crystal	space group	system	functional	Curie-Weiss temperature ΘCW from force-theorem exchange parameters [K]	magnon bandwidth W (force theorem) [meV]	spin-wave stiffness constant (magnetic force theorem) [meV Å²]
tetragonal Be3Co13Mn2Si2	#139	transition: Curie	PBE force theorem	1120	802	589